Simulation summary

Formula  Symmetry  System  Theory  Shortest distance from Nb to another atom [Å]
NbAs2  C2/m  initial structure: C2/m  DFT (r2SCAN)  2.668